Simulation summary

harmonic transition-state theory on RPBE//rev-vdW-DF2 run on TaH_ads → Ta_ads + H_ads on TaSi2(10-12), Si-terminated finished: log10 of the reverse rate constant in s⁻¹ at 300 °C, per site at unit coverages = 11.3